First-principles data

With r2SCAN + Landauer transport, we obtain for the asymmetric 45.0° grain boundary (4 -4 1)/(-1 -14 10) (Σ99) in fcc Cu (remark: this method missed its lab check; a form of nearly equal energy has another resistance) a resistance-area product of 0.209 fΩ m², a mean probability of electron backscattering at the interface of 19.5 % and a conductance per area from the Landauer formula of 0.9355 ×10¹⁵ S/m². With PBE0-D3(BJ)/SMD//B3LYP-D4, we obtain for the aqueous reaction with reactants H2O2 and Si(SiH3)2(OSiH3)2 and products H2O and Si(SiH3)(OSiH3)3 (un-ionized molecules at 1 M in pure water, without explicit solvation) (remark: checked against only a few measurements) a Gibbs free energy change for the reaction at 25 °C of -521.8 kJ/mol. With HSE06 on r2SCAN geometries, we obtain for an O atom (bonded to 4 In; 3.53 Å from the defect) at interstitial H (charge -1; as H on metal; nearest metals Ga at 1.5 Å, In at 1.9 Å, In at 3.1 Å, Ga at 3.2 Å and Ga at 3.2 Å) in amorphous In-Ga oxide (In:Ga = 1:1) (remark: such values missed their lab check; a learned potential made the glass; usually not the lowest form at this charge; the sign means little, as η is near 1) an electric quadrupole coupling constant C_Q of the O-17 nucleus of 2.83 MHz. Calculations on substitutional P at the Nb site 1.2 Å below the Si-terminated NbSi2(10-12) surface (off-site relaxation of P) with BEEF-vdW on rescaled rev-vdW-DF2 geometries (remark: the same calculation in rev-vdW-DF2 missed its lab check on pure metals) yield a ΔE for host + PH3(g) → host with P in place of one Nb + 3/2 H2(g) + Nb(s) of 1.79 eV. With r2SCAN, we obtain for an In atom (bonded to 5 O at 2.07 to 2.24 Å) in non-crystalline In–Ga–Zn oxide with [In]:[Ga]:[Zn] = 10:1:1 (defect-free quenched configuration #1) (remark: such values missed their lab check, which had only other elements; a learned potential made the glass) a quadrupole coupling constant C_Q of ¹¹⁵In of 115 MHz and an electric field gradient asymmetry parameter of 0.66. Calculations on an O atom (bonded to 2 In and 2 Zn; 3.74 Å from the defect) at an O vacancy holding two H (charge 0; as two H on metals; the missing O was bonded to 2 In and 2 Zn; nearest metals In at 1.9 Å, In at 2.2 Å, Zn at 2.3 Å, Zn at 2.3 Å and Ga at 3.4 Å) in low-density amorphous InGaZnO4 (5.24 g/cm³) with r2SCAN (remark: such values missed their lab check; a learned potential made the glass) yield an electric quadrupole coupling constant C_Q of the O-17 nucleus of 1.95 MHz and an electric field gradient asymmetry parameter of 0.57. With r2SCAN on r2SCAN+rVV10 geometries, we obtain for an F atom (bonded to Mo; F-Mo 1.84 Å; one of 2 alike) of intact adsorbed MoF6 on Mo(110), with half a layer of O in threefold hollows (2×1) (coverage 0.89 per nm²) (remark: partly dissociated, with a bond stretched by over 18%; at best metastable, as a reacted form is lower; a bond of the surface opens) a Bader charge on F in the ground state of -0.58 e, a net Bader charge of the core-ionized fluorine atom, core-hole charge included of 0.03 e, a screening electrons gained by the adsorbate with the core hole (Bader count, which overstates charge transfer) of 0.79 and a max–min spread in initial-state F 1s chemical shifts among like atoms of 0.36 eV. Calculations on a Co atom occupying a Ga lattice site (Co_Ga) in β-Ga2O3 (charge +1, spin 1/2, on the Ga site with 6 O at a mean 2.00 Å, about Cs symmetry, nucleus: Ga with 4 O at 1.82 to 1.90 Å, 3.3 Å from the atom with the most spin) with r2SCAN on HSE06 geometries yield a ⁶⁹Ga quadrupole coupling constant of 17.2 MHz and a ∫(ρ↑ − ρ↓) dV over the atom's Voronoi cell of 0.002 electrons. With r2SCAN ΔSCF on r2SCAN+rVV10 geometries, we obtain for an In atom (bonded to 3 C, and to O of the surface) of intact adsorbed InMe3 on clean monoclinic HfO2(-111) surface (at a coverage of 0.76/nm²) (remark: not checked against measurements) a binding-energy shift ΔE_B of the In 3d5/2 peak from In with 3 C neighbours in trimethylindium vapour of -1.39 eV, an initial-state part of the In 3d5/2 shift (relative to In bonded to 3 C in gaseous InMe3) of -0.14 eV and a final-state (screening) part of the In 3d5/2 shift (relative to In bonded to 3 C in gaseous InMe3) of -1.25 eV. With r2SCAN, we obtain for a Zn atom (bonded to 5 O; 3.24 Å from the defect) at interstitial H (charge -1; as H on metal; nearest metals Zn at 1.8 Å, In at 1.9 Å, Zn at 2.8 Å, Ga at 3.0 Å and Zn at 3.2 Å) in non-crystalline In–Ga–Zn oxide with [In]:[Ga]:[Zn] = 1:2:1 (remark: not checked against measurements; a learned potential made the glass; usually not the lowest form at this charge; includes a lasting rearrangement of the glass; without the cell's charged background, about 0.2 eV higher per unit of positive charge; with the core hole its sign may differ) an initial-state zinc 1s core-electron binding energy minus its mean value in the film without defects of -0.24 eV and an initial-state zinc 1s core-electron binding energy minus that of the same atom without the defect of -0.08 eV. Calculations on an S atom (bonded to 2 O, and to 2 Rh of the surface) of intact adsorbed SO2 on adsorbate-free Rh(111) (at a coverage of 1.01/nm²) with PBEsol ΔSCF on r2SCAN+rVV10 geometries (remark: not checked against measurements) yield a ΔE_B(S 2p3/2) relative to S bound to 2 O in SO2(g), with the adsorbate-free work function φ added to the Fermi-referenced E_B of -4.30 eV. Calculations on an In atom (bonded to 6 O at 2.06 to 2.38 Å) in indium zinc oxide (amorphous, 1 In per 1 Zn) (defect-free quenched configuration #1) with r2SCAN (remark: such values missed their lab check, which had only other elements; a learned potential made the glass; the sign means little, as η is near 1) yield a quadrupole coupling constant C_Q of ¹¹⁵In of -69 MHz and an electric field gradient asymmetry parameter of 0.94.